Computed values

According to HSE06, HgK2Na2P2 in R-3m, no. 166 has a calculated lowest direct bandgap of 1.68 eV, a calculated E_gap with SO coupling of 1.66 eV and a calculated min. direct gap (incl. SOC) of 1.66 eV.

At the HSE06 level, K4Ni(N3)6·2H2O in P-1 shows a calculated lowest direct bandgap of 4.03 eV.

According to HSE06, Ag4NiO6Te in P-1, no. 2 has a calculated lowest direct bandgap of 1.58 eV and a calculated E_gap with SO coupling of 1.46 eV.

At the r2SCAN level, La2LiO4Rb in Cmcm, no. 63 shows a calculated lowest direct bandgap of 3.85 eV.

At the HSE06 level, CsLiMgS2 in I-4m2, no. 119 shows a calculated lowest direct bandgap of 4.51 eV and a calculated E_gap with SO coupling of 4.30 eV.

According to HSE06, PmS3Tb in Pnma, no. 62 (remark: 4f levels left out) has a calculated lowest direct bandgap of 1.51 eV.

At the HSE06 level, Tl3MoBr7 in Cm shows a calculated lowest direct bandgap of 0.25 eV.

According to HSE06, Al2Cl8Ti in C2/c, no. 15 has a calculated lowest direct bandgap of 3.12 eV.

At the HSE06 level, ZnSO4·H2O in C2/c, no. 15 shows a calculated lowest direct bandgap of 6.63 eV and a calculated E_gap with SO coupling of 6.62 eV.

At the r2SCAN+rVV10 level, C9H13Cl2NO2 in P2_1, no. 4 shows a calculated lowest direct bandgap of 3.59 eV.

At the HSE06 level, Cl5CuRbTl in C2/c, no. 15 shows a calculated lowest direct bandgap of 0.88 eV, a calculated E_gap with SO coupling of 0.81 eV and a calculated min. direct gap (incl. SOC) of 0.88 eV.

According to HSE06, AgBr2ClNa2 in I4/mmm, no. 139 has a calculated lowest direct bandgap of 4.74 eV and a calculated E_gap with SO coupling of 3.58 eV.

According to HSE06, GeIO6Rb in P312, no. 149 has a calculated lowest direct bandgap of 4.72 eV, a calculated E_gap with SO coupling of 4.62 eV and a calculated min. direct gap (incl. SOC) of 4.72 eV.

According to r2SCAN+U, Sr2CrO4Cl in Pbcm has a calculated lowest direct bandgap of 0.61 eV.

At the HSE06 level, ErK3Sm2Te6 in C2/m, no. 12 (remark: 4f levels left out) shows a calculated lowest direct bandgap of 2.53 eV, a calculated E_gap with SO coupling of 1.58 eV and a calculated min. direct gap (incl. SOC) of 2.40 eV.

At the HSE06 level, Br3Cl3Li8O in R-3m, no. 166 shows a calculated lowest direct bandgap of 5.55 eV, a calculated E_gap with SO coupling of 5.40 eV and a calculated min. direct gap (incl. SOC) of 5.40 eV.

According to r2SCAN+U, Mn2O8P2Zn in C2/c, no. 15 has a calculated lowest direct bandgap of 3.20 eV.

According to r2SCAN+rVV10, KLaSe4Sn in P2_1, no. 4 has a calculated lowest direct bandgap of 2.13 eV and a calculated E_gap with SO coupling of 2.03 eV.

At the r2SCAN level, Cu2Se4SiSr in I222, no. 23 shows a calculated lowest direct bandgap of 0.65 eV.

At the HSE06 level, Ag2ZnSnTe4 in I-42m shows a calculated lowest direct bandgap of 0.42 eV, a calculated E_gap with SO coupling of 0.17 eV and a calculated min. direct gap (incl. SOC) of 0.17 eV.

At the r2SCAN level, CrF8K2 in C2/m, no. 12 shows a calculated lowest direct bandgap of 0.72 eV.

According to HSE06, BeF6KY in P2_1/m, no. 11 has a calculated lowest direct bandgap of 9.98 eV and a calculated E_gap with SO coupling of 9.84 eV.

At the HSE06 level, NpH3 in Cmc21 shows a calculated lowest direct bandgap of 1.34 eV.

According to r2SCAN, AtCa2N in P6_3/mmc, no. 194 has a calculated lowest direct bandgap of 2.33 eV, a calculated E_gap with SO coupling of 1.43 eV and a calculated min. direct gap (incl. SOC) of 1.43 eV.